Simulation summary

A surface Ir atom (bonded to 9 Ir, and to Ru of the adsorbate; level with the adsorbate-free surface's top heavy atom) beside intact adsorbed RuO4 on pristine iridium (111) substrate (adsorbate coverage of 0.98 per nm²) was studied in r2SCAN on r2SCAN+rVV10 geometries (remark: at best metastable, as a reacted form is lower), where its Bader charge of Ir (ground state) equals -0.08 e and its Bader charge of Ir (with the core hole, counting its charge) equals -0.24 e.